First-principles data

DFT-HSE06 run on triclinic MoP4O12 (No. 2) finished: sizes of the largest moments within atomic spheres (Mo) = 1.10 μB
DFT-HSE06 run on monoclinic nickel metasilicate (No. 15) finished: sizes of the largest moments within atomic spheres (Ni) = 1.74 μB, sizes of the largest moments within atomic spheres (O) = 0.10 μB
DFT-HSE06 run on monoclinic Bi2Cu(SeO3)4 (No. 14) finished: sizes of the largest moments within atomic spheres (Cu) = 0.74 μB
DFT-HSE06 run on SrAgRu2O8 (C2/m) finished: sizes of the largest moments within atomic spheres (Ru) = 0.63 μB, sizes of the largest moments within atomic spheres (O) = 0.18 μB
DFT-HSE06 run on trigonal HgNi2Br6 (No. 162) finished: sizes of the largest moments within atomic spheres (Ni) = 1.65 μB
DFT-HSE06 run on triclinic C16H20MnN2O18 (No. 2) finished: sizes of the largest moments within atomic spheres (Mn) = 4.27 μB
DFT-HSE06 run on Cu2SnV3(PO4)6 (P1) finished: sizes of the largest moments within atomic spheres (V) = 1.44 μB, sizes of the largest moments within atomic spheres (Cu) = 0.74 μB
DFT-HSE06 run on triclinic (O2)PdF5 (No. 1) finished: sizes of the largest moments within atomic spheres (O) = 0.31 μB
DFT-HSE06 run on Ta3O8 (Pmma) finished: sizes of the largest moments within atomic spheres (O) = 0.35 μB
DFT-HSE06 run on Fe2O(BO3) warwickite (No. 14) finished: sizes of the largest moments within atomic spheres (Fe) = 4.00 μB
DFT-HSE06 run on orthorhombic MnInCrO4 (No. 74) finished: sizes of the largest moments within atomic spheres (Mn) = 4.08 μB, sizes of the largest moments within atomic spheres (Cr) = 2.50 μB
DFT-HSE06 run on triclinic C22H24Cl2Cu2F2N4O12 (No. 2) finished: sizes of the largest moments within atomic spheres (Cu) = 0.69 μB